Calculated properties

[HSE06] P on Si's site with added H near the interface of pseudomorphic Si0.5Ge0.5 on Si(001), in the silicon, 3.4 Å away from interface 1 (remark: one site in one model; the passivant doesn't stay bonded at the defect; its depth differs with its charge; not checked against measurements): binding energy (positive if bound) relative to interstitial H 6.8 Å into the Si (Fermi level at the VBM of Si0.5Ge0.5) = 0.05 eV, binding energy (positive if bound) relative to interstitial H 6.8 Å into the Si (Fermi level at mid-gap of Si0.5Ge0.5) = 0.58 eV, binding energy (positive if bound) relative to interstitial H 6.8 Å into the Si (Fermi level at the CBM of Si0.5Ge0.5) = 0.58 eV